DFT results

formula  space group  case  method  remark  result
In4La3Ge  I4/mcm  Sn on the In site, 1-in-16 replacement  r2SCAN  doubtful: the cells may differ in a second way, such as a distortion that only some of them made, so their differences needn't come from the stated change  mean distance from the doped site to its 9 nearest neighbours 3.291 Å
Hf3Ba4O10  I4/mmm  Pb on the Ba site (9-fold site), 1-in-8 replacement  HSE06  doubtful: the result may have an error that comes from the set-up or the analysis  mean distance from the doped site to its 9 nearest neighbours 2.883 Å
Ga2Mg5Ca  Immm  Si on the Ga site, 1-in-6 replacement  r2SCAN  -  mean distance from the doped site to its 9 nearest neighbours 2.881 Å; change in volume per atom -0.749 %
InCuY  P31m  Fe on the Cu site (next to 3 In and 6 Y), 1-in-9 replacement  r2SCAN  -  mean distance from the doped site to its 9 nearest neighbours 2.934 Å; change in volume per atom 0.286 %
GaMg2  P31c  In on the Ga site (site 1 of 2), 1-in-18 replacement  PBEsol  -  mean distance from the doped site to its 9 nearest neighbours 2.916 Å
CuLaO3  R-3c  vanadium on the La site, 1-in-8 replacement  PBEsol  doubtful: the result may have an error that comes from the set-up or the analysis  mean distance from the doped site to its 9 nearest neighbours 2.273 Å
Ba2LaRuO6  R-3  Ta substituting for Ba, 1 in 6  r2SCAN  doubtful: a label or description may not fit the structure that was computed  mean distance from the doped site to its 9 nearest neighbours 2.438 Å
Au2Tl2ThTe4  C2/m  Zn on the Tl site, 1-in-8 replacement  PBEsol  doubtful: a label or description may not fit the structure that was computed  mean distance from the doped site to its 9 nearest neighbours 3.351 Å